Calculations on RuSi (Pm-3m, #221) (tensile axis ∥ [211], all other σ_ij = 0) with r²SCAN (remark: past the first instability in r2SCAN) yield a true tensile stress at 22.5% strain of 23.1 GPa, a true tensile stress at 25% strain of 22.8 GPa and a true tensile stress at 27.5% strain of 22.4 GPa.
Calculations on HfC (Fm-3m, #225) (tensile axis ∥ [111], all other σ_ij = 0) with GGA-PBEsol (remark: past the first instability in r2SCAN) yield a true tensile stress at 17.5% strain of 62.8 GPa, a true tensile stress at 20% strain of 68.4 GPa, a true tensile stress at 22.5% strain of 73.0 GPa, a true tensile stress at 25% strain of 76.8 GPa, a true tensile stress at 27.5% strain of 79.9 GPa and a true tensile stress at 30% strain of 82.1 GPa.
With RPBE, we obtain for BeTe (F-43m, #216) (tensile axis ∥ [100], all other σ_ij = 0) (remark: past the first instability in r2SCAN) a true tensile stress at 45% strain of 22.4 GPa, a true tensile stress at 47.5% strain of 22.3 GPa, a true tensile stress at 50% strain of 22.0 GPa and a true tensile stress at 52.5% strain of 21.5 GPa.
Calculations on Al3Sc (Pm-3m, #221) (L12 structure, P = 4 GPa held constant, [100] uniaxial tension, other stresses relaxed, stress and strain zeroed at the hydrostatic state) with RPBE (remark: past the first instability in r2SCAN) yield a true tensile stress at 45% strain of 19.6 GPa and a true tensile stress at 47.5% strain of 19.5 GPa.
Calculations on Pd2Si (P-62m, #189) (Fe2P-type, uniaxial tension along [10-10], other stress components relaxed) with GGA-PBEsol (remark: past the first instability in r2SCAN) yield a true tensile stress at 35% strain of 14.6 GPa, a true tensile stress at 37.5% strain of 15.0 GPa, a true tensile stress at 40% strain of 15.5 GPa, a true tensile stress at 42.5% strain of 16.3 GPa, a true tensile stress at 45% strain of 17.2 GPa and a true tensile stress at 47.5% strain of 17.9 GPa.
With r²SCAN, we obtain for an ordered substitutional alloy with In occupying 1/16 of the Ge sites in Ge (Fd-3m, #227) (Ge15In (F-43m), uncharged cell, stretched in the [111] direction with all other strains free to relax) a true tensile stress at 1% strain of 1.07 GPa, a true tensile stress at 2.5% strain of 2.77 GPa, a true tensile stress at 5% strain of 5.39 GPa, a true tensile stress at 7.5% strain of 7.83 GPa, a true tensile stress at 10% strain of 9.91 GPa and a true tensile stress at 12.5% strain of 11.6 GPa.
With r²SCAN, we obtain for CoAl (Pm-3m, #221) (constant hydrostatic P = 8 GPa, tension ∥ [111], other σ_ij relaxed, σ and ε referenced to the state under P alone) (remark: run without spin, though a magnetic state lies lower at the highest stress) a true tensile stress at 1% strain of 4.20 GPa, a true tensile stress at 2.5% strain of 9.79 GPa, a true tensile stress at 5% strain of 17.7 GPa, a true tensile stress at 7.5% strain of 23.9 GPa, a true tensile stress at 10% strain of 28.6 GPa and a true tensile stress at 12.5% strain of 32.2 GPa.
Calculations on SnO2 (P4_2/mnm, #136) (rutile-type structure, uniaxial tension along [001], other stresses relaxed) with GGA-PBEsol yield a true tensile stress at 1% strain of 2.92 GPa, a true tensile stress at 2.5% strain of 6.92 GPa, a true tensile stress at 5% strain of 12.9 GPa, a true tensile stress at 7.5% strain of 17.9 GPa, a true tensile stress at 10% strain of 21.9 GPa and a true tensile stress at 12.5% strain of 25.2 GPa.
With RPBE, we obtain for Rh2Si (Pnma) (Co2Si-type structure, axes b < a < c, in tension along [010], other stresses relaxed) a true tensile stress at 1% strain of 1.94 GPa, a true tensile stress at 2.5% strain of 4.70 GPa, a true tensile stress at 5% strain of 8.84 GPa, a true tensile stress at 7.5% strain of 12.0 GPa and a true tensile stress at 10% strain of 14.4 GPa.
With RPBE, we obtain for MgF2 (P4_2/mnm, #136) (rutile-type structure, uniaxial tension along [100], other stresses relaxed) a true tensile stress at 1% strain of 0.75 GPa, a true tensile stress at 2.5% strain of 1.88 GPa, a true tensile stress at 5% strain of 3.75 GPa, a true tensile stress at 7.5% strain of 5.50 GPa, a true tensile stress at 10% strain of 7.16 GPa and a true tensile stress at 12.5% strain of 8.58 GPa.
With r²SCAN, we obtain for NaCl (Fm-3m) (in tension along [111], other stresses relaxed) a true tensile stress at 15% strain of 5.64 GPa, a true tensile stress at 17.5% strain of 6.56 GPa and a true tensile stress at 20% strain of 7.43 GPa.
With r²SCAN, we obtain for NbAl3 (I4/mmm, #139) (D022, uniaxial [100] tension under a fixed hydrostatic pressure of 8 GPa, all other stress components relaxed, stress and strain taken as increments from the hydrostatic state) a true tensile stress at 1% strain of 2.50 GPa, a true tensile stress at 2.5% strain of 6.21 GPa, a true tensile stress at 5% strain of 12.1 GPa, a true tensile stress at 7.5% strain of 17.6 GPa, a true tensile stress at 10% strain of 22.4 GPa and a true tensile stress at 12.5% strain of 26.3 GPa.
With GGA-PBEsol, we obtain for Ti2AlN (P6_3/mmc, #194) (MAX phase, uniaxial tension along [0001], all other stress components relaxed) a true tensile stress at 1% strain of 2.55 GPa, a true tensile stress at 2.5% strain of 6.27 GPa, a true tensile stress at 5% strain of 12.2 GPa, a true tensile stress at 7.5% strain of 17.3 GPa, a true tensile stress at 10% strain of 21.6 GPa and a true tensile stress at 12.5% strain of 25.1 GPa.
Calculations on an ordered alloy with S on 1 of 16 Cu sites in Cu (Fm-3m) (neutral Cu15S cell of symmetry Im-3m, in tension along [110], other stresses relaxed) with r²SCAN yield a true tensile stress at 1% strain of 1.15 GPa, a true tensile stress at 2.5% strain of 2.45 GPa, a true tensile stress at 5% strain of 3.79 GPa, a true tensile stress at 6.2% strain of 4.10 GPa, a true tensile stress at 7.5% strain of 4.30 GPa and a true tensile stress at 8.8% strain of 4.26 GPa.
Calculations on TiAl (P4/mmm, #123) (L1₀, constant hydrostatic pressure of −2 GPa, tensile loading along [001], remaining stress components relaxed, stress and strain relative to the hydrostatically stretched reference) with r²SCAN (remark: past the first instability in r2SCAN) yield a true tensile stress at 20% strain of 22.1 GPa, a true tensile stress at 22.5% strain of 24.0 GPa, a true tensile stress at 25% strain of 25.6 GPa, a true tensile stress at 27.5% strain of 26.9 GPa, a true tensile stress at 30% strain of 27.8 GPa and a true tensile stress at 32.5% strain of 28.4 GPa.
Calculations on CuBe (Pm-3m) (in tension along [111], other stresses relaxed) with r²SCAN (remark: past the first instability in r2SCAN) yield a true tensile stress at 12.5% strain of 23.9 GPa, a true tensile stress at 15% strain of 25.8 GPa, a true tensile stress at 17.5% strain of 27.1 GPa, a true tensile stress at 20% strain of 27.9 GPa, a true tensile stress at 22.5% strain of 28.2 GPa and a true tensile stress at 25% strain of 28.3 GPa.
With GGA-PBEsol, we obtain for ZrN (Fm-3m) (under a constant hydrostatic pressure of 4 GPa, in tension along [111], other stresses relaxed, stress and strain counted from the hydrostatic state) a true tensile stress at 15% strain of 49.0 GPa, a true tensile stress at 17.5% strain of 56.6 GPa and a true tensile stress at 20% strain of 63.6 GPa.
Calculations on NiAl (Pm-3m, #221) (uniaxial tension along [100] superimposed on a constant hydrostatic tensile stress of 2 GPa, other stress components relaxed, stress and strain relative to the hydrostatic state) with RPBE (remark: past the first instability in r2SCAN) yield a true tensile stress at 40% strain of 26.1 GPa, a true tensile stress at 42.5% strain of 28.1 GPa, a true tensile stress at 45% strain of 29.8 GPa, a true tensile stress at 47.5% strain of 31.2 GPa, a true tensile stress at 50% strain of 32.3 GPa and a true tensile stress at 52.5% strain of 33.1 GPa.
Calculations on Ag (Fm-3m, #225) (tensile axis ∥ [211], all other σ_ij = 0) with r²SCAN yield a true tensile stress at 1% strain of 0.75 GPa, a true tensile stress at 2.5% strain of 1.87 GPa, a true tensile stress at 5% strain of 3.59 GPa and a true tensile stress at 7.5% strain of 4.91 GPa.
Calculations on GaSb (F-43m, #216) (constant hydrostatic P = 4 GPa, tension ∥ [100], other σ_ij relaxed, σ and ε referenced to the state under P alone) with r²SCAN yield a true tensile stress at 1% strain of 0.70 GPa, a true tensile stress at 2.5% strain of 1.77 GPa, a true tensile stress at 5% strain of 3.66 GPa, a true tensile stress at 7.5% strain of 5.62 GPa, a true tensile stress at 10% strain of 7.60 GPa and a true tensile stress at 12.5% strain of 9.50 GPa.
Calculations on Hf (P6_3/mmc, #194) (tensile axis ∥ [2-1-10], all other σ_ij = 0) with RPBE yield a true tensile stress at 10% strain of 4.83 GPa.
With RPBE, we obtain for an ordered alloy with Cr on 1 of 16 W sites in W (Im-3m) (neutral W15Cr cell of symmetry Pm-3m, in tension along [100], other stresses relaxed) a true tensile stress at 1% strain of 3.72 GPa, a true tensile stress at 2.5% strain of 8.86 GPa, a true tensile stress at 5% strain of 16.3 GPa, a true tensile stress at 7.5% strain of 22.2 GPa, a true tensile stress at 10% strain of 25.7 GPa and a true tensile stress at 12.5% strain of 26.7 GPa.
Calculations on Ti5Si3 (P6_3/mcm, #193) (Mn5Si3-type, uniaxial tension along [2-1-10], other stress components relaxed) with GGA-PBEsol yield a true tensile stress at 1% strain of 2.40 GPa, a true tensile stress at 2.5% strain of 5.84 GPa, a true tensile stress at 5% strain of 11.1 GPa, a true tensile stress at 7.5% strain of 15.7 GPa, a true tensile stress at 10% strain of 19.8 GPa and a true tensile stress at 12.5% strain of 23.1 GPa.
Calculations on an ordered substitutional alloy with Re occupying 1/16 of the Mo sites in Mo (Im-3m, #229) (uncharged Mo15Re ordered cell, symmetry Pm-3m, pulled along [100] under uniaxial stress) with r²SCAN yield a true tensile stress at 13.8% strain of 30.1 GPa and a true tensile stress at 15% strain of 28.7 GPa.